DFT results

Calculations on Sc3AlSi (space group Pm-3m) with LDA yield an atomic volume of 23.2 Å³/atom.